DFT results

Cs4FeS5 (space group P-1) | r²SCAN+rVV10 | largest atomic moment: 3.21 μB | magnetisation: 0.00 T